{"compound": "cubic quadruple perovskite BiMn7O12", "method": "r2SCAN", "maximum magnetic moment on an individual atom [Bohr magnetons]": 3.40, "μ_0M_s [T]": 1.58, "absolute spin polarisation at the Fermi level [%]": 100}
{"compound": "MoCrCN", "space_group": "R3m", "method": "r2SCAN", "maximum magnetic moment on an individual atom [Bohr magnetons]": 2.17, "μ_0M_s [T]": 0.00, "absolute spin polarisation at the Fermi level [%]": 0.0, "min(E_non-FM) − E_FM [meV per magnetic atom]": -85}
{"compound": "HgHfO3", "space_group": "R-3c", "method": "r2SCAN+rVV10", "calculated electronic band gap [eV]": 1.84}
{"compound": "Lu2O2IBr", "space_group": "P21/m", "method": "HSEsol", "calculated electronic band gap [eV]": 4.43}
{"compound": "Fe4B6O13", "space_group": "I-42m", "method": "r2SCAN+U", "crystallographic density D_x [g/cm3]": 3.85, "ΔE vs. competing phases [meV atom⁻¹]": -21}
{"compound": "ScHfCu2", "space_group": "Fm-3m", "method": "r2SCAN", "K_0 [GPa]": 118}
{"compound": "CrAsO4 (chromium arsenate)", "space_group": "Imma", "method": "HSE06", "decrease in HSE06 E_g on switching to the FM configuration [eV]": 0.25, "E_g (HSE06, FM) [eV]": 4.22}
{"compound": "LiCoCl2", "space_group": "R-3m", "method": "r2SCAN+rVV10", "heat of formation [eV/atom]": -1.22}
{"compound": "PdCrTe2", "space_group": "P-3m1", "method": "r2SCAN", "volume [Å^3/atom]": 22.1}
{"compound": "LiAuS2", "space_group": "P42/mmc", "method": "r2SCAN", "crystallographic density D_x [g/cm3]": 5.50, "ΔE vs. competing phases [meV atom⁻¹]": 46, "atomisation energy per atom [eV/atom]": 3.31}
{"compound": "H2SiO2", "space_group": "P41212", "method": "r2SCAN", "calculated E_g^dir [eV]": 7.71}
{"compound": "TiV2SnH2", "space_group": "Ama2", "method": "r2SCAN", "volume [Å^3/atom]": 11.3}
{"compound": "LaAu2", "space_group": "Imma", "method": "PBE", "crystallographic density D_x [g/cm3]": 12.05, "atomisation energy per atom [eV/atom]": 4.26, "total density of states (TDOS) at E_F [per eV per atom]": 0.80}
{"compound": "KLi2NbO4", "space_group": "I-42m", "method": "r2SCANh", "total magnetic moment per atom [μ_B/atom]": 0.00}
{"compound": "Cs4Mn3F13", "space_group": "P4/mmm", "method": "HSE06", "calculated E_g^dir [eV]": 2.68}
{"compound": "MoSCl3", "space_group": "C2/c", "method": "r2SCAN+D4", "maximum magnetic moment on an individual atom [Bohr magnetons]": 0.88, "μ_0M_s [T]": 0.00, "min(E_non-FM) − E_FM [meV per magnetic atom]": -29}
{"compound": "ZrI", "space_group": "R-3m", "method": "r2SCAN+D3", "heat of formation [eV/atom]": -0.73}
{"compound": "CaHfS3", "space_group": "Pnma", "method": "r2SCAN", "shear modulus [GPa]": 45, "Young's modulus E [GPa]": 113}
{"compound": "SrThF6", "space_group": "P-6", "method": "PBE0", "volume [Å^3/atom]": 16.5}
{"compound": "In3GaS4", "space_group": "R3m", "method": "r2SCAN", "crystallographic density D_x [g/cm3]": 4.29, "ΔE vs. competing phases [meV atom⁻¹]": 17, "atomisation energy per atom [eV/atom]": 3.44}
{"compound": "Sr2HfReO6", "space_group": "Pmc21", "system": "transition: Néel", "method": "r2SCAN linear response", "T_N^MFA (linear response) [K]": 1288, "Weiss temperature from linear-response exchange parameters [K]": -998, "magnon bandwidth from linear-response theory [meV]": 285, "magnon velocity from linear response [km s⁻¹]": 109.5}
{"compound": "InTaO3", "space_group": "R-3", "method": "r2SCAN+U", "heat of formation [eV/atom]": -2.52}
{"compound": "SnSO3", "space_group": "R-3", "method": "r2SCANh", "heat of formation [eV/atom]": -1.20}
{"compound": "K3Au3Bi2", "space_group": "Cmce", "method": "HSE06", "calculated E_g^dir [eV]": 1.29}